Computed values

- wurtzite aluminum nitride, sulfur replacing nitrogen paired with a vacant aluminum site, charge 0, spin 1, about Cs symmetry, nucleus: Al with 3 N at 1.86 to 1.87 Å and 1 S at 2.25 Å, 3.83 Å from the atom with the most spin, mean of 2 alike: HSE06 (remark: the isotropic part lacks core polarization) isotropic ²⁷Al HFCC 1.99 MHz, ²⁷Al dipolar hyperfine coupling b (A∥ = a_iso + 2b) 0.79 MHz
- theta-alumina, gallium replacing aluminum paired with hafnium replacing aluminum, charge 0, spin 1/2, on the Al site with 4 O at a mean 1.77 Å and the Al site with 6 O at a mean 1.93 Å, about C1 symmetry, nucleus: Al with 6 O at 1.79 to 2.01 Å, 3.06 Å from the atom with the most spin: r2SCAN on HSE06 geometries (remark: this charge is never the stable one; the isotropic part lacks core polarization) isotropic ²⁷Al HFCC 65.0 MHz, ²⁷Al dipolar hyperfine coupling b (A∥ = a_iso + 2b) 2.35 MHz